Simulation summary

rhombohedral ordered AlAs0.75Sb0.25 (space group R3m)
functional: r2SCAN meta-GGA
hole effective mass mh* harmonically averaged over directions: 0.277 m_0

ilmenite AgSbO3 (space group R-3)
functional: LAK
remark: doubtful
hole effective mass mh* harmonically averaged over directions: 1.953 m_0

orthorhombic KAuS (space group Cmcm), -0.8% uniaxial strain along [001]
functional: DFT (PBEsol)
hole effective mass mh* harmonically averaged over directions: 0.829 m_0

InGa2B2N5 (space group I-4m2)
functional: LAK
hole effective mass mh* harmonically averaged over directions: 0.510 m_0

tetragonal ordered Sn0.125Si0.875 (space group I-42m)
functional: DFT-LDA
hole effective mass mh* harmonically averaged over directions: 0.197 m_0
modulus of rigidity (Hill average): 55.01 GPa
Hill Young's modulus EH: 135.8 GPa
second-order elastic constant C11: 140.4 GPa
second-order elastic constant C12: 57.32 GPa

monoclinic CdSnO2 (space group P2_1/m), at 4 GPa
functional: optB88-vdW
hole effective mass mh* harmonically averaged over directions: 0.820 m_0

AuBr (space group P42/ncm), -1.2% biaxial strain in the (001) plane
functional: PBE+D3(BJ)
remark: doubtful
hole effective mass mh* harmonically averaged over directions: 0.706 m_0

orthorhombic ordered CdSe0.5S0.5 (space group Pmn2_1), +1.5% biaxial strain in the (001) plane
functional: revPBE
hole effective mass mh* harmonically averaged over directions: 0.248 m_0
strain-induced change in total energy: 1.506 meV per atom
average in-plane stress (tensile positive): 0.570 GPa

Al4P3As (space group Amm2), -1.2% uniaxial strain along [010]
functional: DFT-LDA
hole effective mass mh* harmonically averaged over directions: 0.320 m_0

triclinic Sr2CrN3 (space group P-1), at 3 GPa
functional: MS2
remark: doubtful
hole effective mass mh* harmonically averaged over directions: 2.501 m_0

hexagonal AcBr3 (space group P6_3/m)
functional: DFT (PBEsol)
remark: doubtful
hole effective mass mh* harmonically averaged over directions: 0.743 m_0

SnPtS2Se2 (space group P2/m)
functional: PBE+D3(BJ)
remark: doubtful: the gap is so narrow that the bands may be inverted
hole effective mass mh* harmonically averaged over directions: 0.269 m_0

rhombohedral GaAlO3 (space group R3m), -1.6% biaxial strain in the (11-20) plane
functional: DFT (PBEsol)
hole effective mass mh* harmonically averaged over directions: 0.822 m_0
strain-induced change in total energy: 5.473 meV per atom
average in-plane stress (tensile positive): -5.458 GPa

ScInAlN3 (space group P-3m1), P-3m1 order with 17% unlike pairs
functional: DFT (PBEsol)
hole effective mass mh* harmonically averaged over directions: 0.597 m_0
modulus of rigidity (Hill average): 134.4 GPa
Hill Young's modulus EH: 333.1 GPa
second-order elastic constant C11: 407.9 GPa
second-order elastic constant C12: 130.3 GPa
second-order elastic constant C13: 97.19 GPa

monoclinic Ge5Si9 (space group Cm), +3.6% shear strain between [001] and [010]
functional: PW91
hole effective mass mh* harmonically averaged over directions: 0.169 m_0

LiPb2O6I (space group Fm-3m)
functional: TPSS
remark: doubtful
hole effective mass mh* harmonically averaged over directions: 1.732 m_0

CdZn4S5 (space group R3m), -1.2% biaxial strain in the (10-10) plane
functional: DFT (PBEsol)
hole effective mass mh* harmonically averaged over directions: 0.510 m_0
strain-induced change in total energy: 2.532 meV per atom
average in-plane stress (tensile positive): -1.531 GPa

rhombohedral ordered Mg0.5Cd0.5SnO3 (space group R3), +0.75% biaxial strain in the (10-10) plane
functional: DFT (PBEsol)
hole effective mass mh* harmonically averaged over directions: 2.169 m_0
strain-induced change in total energy: 0.810 meV per atom
average in-plane stress (tensile positive): 1.673 GPa

K2SeBr6 (space group Fm-3m), +2% uniaxial strain along [110]
functional: r²SCAN+D3(BJ)
remark: doubtful
hole effective mass mh* harmonically averaged over directions: 0.885 m_0

rhombohedral ordered Na0.5Li0.5NbO3 (space group R3), -0.8% uniaxial strain along [0001]
functional: r2SCAN meta-GGA
hole effective mass mh* harmonically averaged over directions: 2.790 m_0

tetragonal BaTiO3 (space group P4mm), +3% biaxial strain in the (100) plane, other dimensions held
functional: DFT (PBEsol)
remark: doubtful
hole effective mass mh* harmonically averaged over directions: 1.238 m_0
strain-induced change in total energy: 18.97 meV per atom

orthorhombic ordered Si0.75Ge0.25O2 (space group Pmmm), +1.5% uniaxial strain along [100]
functional: DFT-LDA
hole effective mass mh* harmonically averaged over directions: 1.232 m_0

orthorhombic La2Ti2O7 (space group Cmc2_1), +1% biaxial strain in the (001) plane
functional: r2SCAN meta-GGA
remark: doubtful
hole effective mass mh* harmonically averaged over directions: 3.764 m_0

La2ScAlO6 (space group C2/m), +3% biaxial strain in the (100) plane
functional: DFT (PBEsol)
hole effective mass mh* harmonically averaged over directions: 1.671 m_0
strain-induced change in total energy: 23.17 meV per atom
average in-plane stress (tensile positive): 9.887 GPa

monoclinic Ca4GeN4 (space group P2_1/c), -1.5% biaxial strain in the (010) plane
functional: r2SCAN meta-GGA
remark: doubtful
hole effective mass mh* harmonically averaged over directions: 1.266 m_0

defect chalcopyrite ZnGa2Se4, +3% biaxial strain in the (001) plane, other dimensions held
functional: GLLB-SC
hole effective mass mh* harmonically averaged over directions: 0.502 m_0

monoclinic NbS2Cl2 (space group C2/m), -3.6% uniaxial strain along [001]
functional: WC
hole effective mass mh* harmonically averaged over directions: 1.957 m_0

monoclinic ordered Hf0.75Zr0.25Se2 (space group C2/m), +1% biaxial strain in the (100) plane
functional: PBE+D3(BJ)
remark: doubtful: the gap is so narrow that the bands may be inverted
hole effective mass mh* harmonically averaged over directions: 0.389 m_0

rhombohedral Zn2HfSnO6 (space group R3), -1% uniaxial strain along [0001]
functional: DFT (PBE)
hole effective mass mh* harmonically averaged over directions: 3.534 m_0
strain-induced change in total energy: 0.731 meV per atom
uniaxial stress (+ tensile, − compressive): -1.784 GPa

InGaAlP3 (space group Cm)
functional: DFT (PBE)
hole effective mass mh* harmonically averaged over directions: 0.282 m_0

Ge3Si3N8 (space group R3)
functional: DFT (PBE)
remark: doubtful
hole effective mass mh* harmonically averaged over directions: 1.499 m_0

triclinic ordered GeS0.25Se0.75 (space group P-1)
functional: DFT-LDA
remark: doubtful: the k-points may have missed a band edge, or a crossing of bands
hole effective mass mh* harmonically averaged over directions: 2.245 m_0